DFT results

crystal	space group	system	functional	computed energy gap [eV]
TlAsSe2	R3m	on the lattice of TlAsTe2	DFT (LDA)	0.4
MoSnO4	P213	-	DFT-HSE06	4.0